First-principles data

Q: What does r2SCAN give for CaMgMo2O8 in I-4m2, no. 119?
A: The mean Bader charge (Ca) is 1.64 e, the mean Bader charge (Mg) is 1.81 e, the mean Bader charge (Mo) is 2.71 e and the mean Bader charge (O) is -1.11 e.

Q: What does r2SCAN+rVV10 give for Au2SnS3 in Cmc21, no. 36?
A: The mean Bader charge (Au) is 0.15 e, the mean Bader charge (Sn) is 1.57 e and the mean Bader charge (S) is -0.62 e.

Task: estimate the r2SCAN result for LaRhIn4 in Cmcm, no. 63.
Answer: mean Bader charge (La) 1.41 e, mean Bader charge (Rh) -1.12 e and mean Bader charge (In) -0.07 e

Q: What does r2SCAN give for SrZnSbF in P4/nmm, no. 129?
A: The mean Bader charge (Sr) is 1.61 e, the mean Bader charge (Zn) is 0.36 e, the mean Bader charge (Sb) is -1.08 e and the mean Bader charge (F) is -0.88 e.

Q: What does r2SCAN give for Sc2AuSe in R-3m, no. 166?
A: The mean Bader charge (Sc) is 1.66 e, the mean Bader charge (Au) is -1.86 e and the mean Bader charge (Se) is -1.45 e.

Q: What does r2SCAN give for Rb2Tl2PdO6 in C2/m, no. 12?
A: The mean Bader charge (Rb) is 0.86 e, the mean Bader charge (Tl) is 1.49 e, the mean Bader charge (Pd) is 1.49 e and the mean Bader charge (O) is -1.03 e.

Task: estimate the r2SCAN+U result for Sr6Co5O15 in C2, no. 5.
Answer: mean Bader charge (Sr) 1.63 e, mean Bader charge (Co) 1.54 e and mean Bader charge (O) -1.16 e

Q: What does r2SCAN+U give for sodium tetrafluoroferrate (NaFeF4) in P21/c, no. 14?
A: The mean Bader charge (Na) is 0.92 e, the mean Bader charge (Fe) is 2.15 e and the mean Bader charge (F) is -0.77 e.

Q: What does r2SCAN give for Ag15InGa4 in P4/mmm?
A: The mean Bader charge (Ag) is -0.10 e, the mean Bader charge (In) is 0.44 e and the mean Bader charge (Ga) is 0.25 e.

Task: estimate the r2SCAN+U+rVV10 result for Fe(CF3SO3)2·6H2O in P-1, no. 2.
Answer: mean Bader charge (Fe) 1.57 e, mean Bader charge (H) 0.64 e, mean Bader charge (C) 1.87 e, mean Bader charge (S) 3.46 e, mean Bader charge (O) -1.32 e and mean Bader charge (F) -0.67 e

Q: What does r2SCAN give for Ba4Ag6F19 in I23, no. 197?
A: The mean Bader charge (Ag) is 1.17 e, the mean Bader charge (Ba) is 1.75 e and the mean Bader charge (F) is -0.74 e.

Q: What does r2SCAN+U give for Fe3TeO8 in P2?
A: The mean Bader charge (Fe) is 1.99 e, the mean Bader charge (Te) is 3.46 e and the mean Bader charge (O) is -1.18 e.

Q: What does r2SCAN give for La3Au8In3 in Immm, no. 71?
A: The mean Bader charge (La) is 1.70 e, the mean Bader charge (Au) is -0.76 e and the mean Bader charge (In) is 0.33 e.

Q: What does r2SCAN give for Fe2Ni9Sb in P4/mmm, no. 123?
A: The mean Bader charge (Fe) is 0.54 e, the mean Bader charge (Ni) is -0.15 e and the mean Bader charge (Sb) is 0.29 e.

Task: estimate the r2SCAN+rVV10 result for Ca2Zn2I in P63/mmc, no. 194.
Answer: mean Bader charge (Ca) 1.40 e, mean Bader charge (Zn) -0.94 e and mean Bader charge (I) -0.93 e

Task: estimate the r2SCAN+rVV10 result for Ba2Pt2Al in R-3m.
Answer: mean Bader charge (Ba) 0.84 e, mean Bader charge (Pt) -1.77 e and mean Bader charge (Al) 1.85 e

Q: What does r2SCAN give for TiNbB4 in P6/mmm, no. 191?
A: The mean Bader charge (Ti) is 1.52 e, the mean Bader charge (Nb) is 1.41 e and the mean Bader charge (B) is -0.73 e.

Task: estimate the r2SCAN result for BaLaAu3 in Cmcm, no. 63.
Answer: mean Bader charge (Ba) 1.35 e, mean Bader charge (La) 1.57 e and mean Bader charge (Au) -0.97 e

Q: What does r2SCAN give for CaPd4Zn2Ga in R-3m, no. 166?
A: The mean Bader charge (Ca) is 1.40 e, the mean Bader charge (Pd) is -0.66 e, the mean Bader charge (Zn) is 0.30 e and the mean Bader charge (Ga) is 0.63 e.

Task: estimate the r2SCAN+rVV10 result for C10H8ClMnN3O2 in P-1, no. 2.
Answer: mean Bader charge (Mn) 1.49 e, mean Bader charge (C) 0.40 e, mean Bader charge (O) -1.28 e, mean Bader charge (N) -1.00 e, mean Bader charge (H) 0.11 e and mean Bader charge (Cl) -0.75 e

Q: What does r2SCAN give for Sr2RhCu3Ga4 in P-4m2?
A: The mean Bader charge (Sr) is 1.37 e, the mean Bader charge (Rh) is -0.86 e, the mean Bader charge (Cu) is -0.49 e and the mean Bader charge (Ga) is -0.11 e.

Q: What does r2SCAN give for SrGaNbO5 in C2/c?
A: The mean Bader charge (Sr) is 1.66 e, the mean Bader charge (Ga) is 1.94 e, the mean Bader charge (Nb) is 2.92 e and the mean Bader charge (O) is -1.31 e.

Task: estimate the r2SCAN+rVV10 result for ZrSnSe2S2 in Pmn21, no. 31.
Answer: mean Bader charge (Zr) 2.18 e, mean Bader charge (Sn) 1.47 e, mean Bader charge (Se) -0.76 e and mean Bader charge (S) -1.06 e

Q: What does r2SCAN give for LaRu2Sb2 in I4/mmm, no. 139?
A: The mean Bader charge (La) is 1.56 e, the mean Bader charge (Ru) is -0.61 e and the mean Bader charge (Sb) is -0.17 e.